sulvanite NbCu3S4 (P-43m), temperature: 300, doping: 20 | r²SCAN with spin-orbit coupling | transport effective mass of electrons for n = 10²⁰ cm⁻³ at 300 K 1.28 m_0 | power factor S²σ at optimal electron doping at 300 K for a relaxation time of 10 fs 14.2 μW/(cm K²) | doping-optimised n-type power factor along the most favourable axis at 300 K for a 10 fs scattering time 14.2 μW/(cm K²) | hole m*_cond at p = 10²⁰ cm⁻³ and 300 K 1.10 m_0 | maximum p-type power factor at 300 K (τ = 10 fs) 13.8 μW/(cm K²) | doping-optimized p-type power factor along the most favorable axis at 300 K for a 10 fs scattering time 13.8 μW/(cm K²)
Ti3AlC2 (P63/mmc), temperature: 300, doping: 20 | r²SCAN | transport effective mass of electrons for n = 10²⁰ cm⁻³ at 300 K 2.29 m_0 | hole m*_cond at p = 10²⁰ cm⁻³ and 300 K 1.78 m_0 | N_v*K* for holes (p = 10²⁰ cm⁻³, T = 300 K) 1.5 | two-signed thermoelectric power at T = 300 K 8 μV K⁻¹
Cd2SiTe4 (I-42m), temperature: 300, doping: 20 | r²SCAN with spin-orbit coupling | transport effective mass of electrons for n = 10²⁰ cm⁻³ at 300 K 0.95 m_0 | power factor S²σ at optimal electron doping at 300 K for a relaxation time of 10 fs 11.9 μW/(cm K²) | doping-optimised n-type power factor along the most favourable axis at 300 K for a 10 fs scattering time 16.8 μW/(cm K²) | hole m*_cond at p = 10²⁰ cm⁻³ and 300 K 1.04 m_0 | maximum p-type power factor at 300 K (τ = 10 fs) 18.7 μW/(cm K²) | doping-optimized p-type power factor along the most favorable axis at 300 K for a 10 fs scattering time 20.8 μW/(cm K²)